the sublimation 1/2 Bi2(Et)4(s) → BiC4H10(g), molecular crystal, space group P21/c, 2 formula units per primitive cell by r2SCAN-D4//rev-vdW-DF2 (remark: the same calculation in rev-vdW-DF2 missed its lab check on differences between like compounds) => static sublimation energy (no vibrations) 128.0 kJ/mol, sublimation enthalpy at 298 K 123.3 kJ/mol
solid Co(C10H16)(C5Me5) (C10H16 has SMILES CC1=C(C)C(C)C(C)=C1C), molecular crystal, space group Pbca, 8 formula units per primitive cell, hypothetical packing copied from the Rh analogue by PBE0-D4//rev-vdW-DF2 (remark: the same calculation in rev-vdW-DF2 missed its lab check on differences between like compounds) => static sublimation energy (no vibrations) 87.6 kJ/mol, sublimation enthalpy at 298 K (estimated as the static energy minus 2RT) 82.6 kJ/mol, D4 dispersion part of the static sublimation energy 103.6 kJ/mol
solid C7H16BN (SMILES [BH3-][N+]12CCC(CC1)CC2), crystal type: molecular, space group: P213, formula units per primitive cell: 4 by r2SCAN+rVV10//rev-vdW-DF2 (remark: the same calculation in rev-vdW-DF2 missed its lab check on differences between like compounds) => static sublimation energy (no vibrations) 96.2 kJ/mol, sublimation enthalpy at 298 K 91.0 kJ/mol
solid Li4Na4(OtBu)8, crystal type: molecular, space group: P21, formula units per primitive cell: 4 by PBE0-D4//rev-vdW-DF2 (remark: the same calculation in rev-vdW-DF2 missed its lab check on differences between like compounds) => static sublimation energy (no vibrations) 123.1 kJ/mol, sublimation enthalpy at 298 K (estimated as the static energy minus 2RT) 118.2 kJ/mol, D4 dispersion part of the static sublimation energy 153.5 kJ/mol
solid Mn(C6H5O)(CO)3 (C6H5O has SMILES [O-]C=C1C=CC=C1), molecular crystal in the P21/c structure, primitive cell of 4 formula units by r2SCAN+rVV10//rev-vdW-DF2 (remark: the same calculation in rev-vdW-DF2 missed its lab check on differences between like compounds) => static sublimation energy (no vibrations) 110.3 kJ/mol, sublimation enthalpy at 298 K 104.3 kJ/mol
sublimation In2(C8H15N2)2(Et)4(s) → In2(C8H15N2)2(Et)4(g) (C8H15N2 has SMILES CCC(C)N=C1CCC[N-]1), molecular crystal, space group P21/c, Z = 2 in the primitive cell, hypothetical structure based on the Al analogue by r2SCAN-D4//rev-vdW-DF2 (remark: the same calculation in rev-vdW-DF2 missed its lab check on differences between like compounds; the real compound may be bridged, and far less volatile) => static sublimation energy (no vibrations) 148.2 kJ/mol, sublimation enthalpy at 298 K (estimated as the static energy minus 2RT) 143.3 kJ/mol, D4 dispersion part of the static sublimation energy 102.1 kJ/mol
solid Mg(C11H25N2Si)2 (C11H25N2Si has SMILES CC(C)[N-][Si](C)(C)CN1CCCCC1), molecular crystal in the P21/c structure, primitive cell of 4 formula units by rev-vdW-DF2 (remark: this method missed its lab check on differences between like compounds; this functional's sublimation energies depend on the pseudopotentials) => static sublimation energy (no vibrations) 146.7 kJ/mol, sublimation enthalpy at 298 K (estimated as the static energy minus 2RT) 141.7 kJ/mol, energy to separate the crystal into unrelaxed molecules 150.3 kJ/mol, energy change of a free molecule on relaxing from its shape in the crystal -3.6 kJ/mol
solid Ti(C6H6NO)2(OiPr)2 (C6H6NO has SMILES Cc1cccc([O-])n1), molecular crystal in the P21/c structure, primitive cell of 8 formula units by r2SCAN+rVV10//rev-vdW-DF2 (remark: the same calculation in rev-vdW-DF2 missed its lab check on differences between like compounds) => static sublimation energy (no vibrations) 142.6 kJ/mol, sublimation enthalpy at 298 K (estimated as the static energy minus 2RT) 137.6 kJ/mol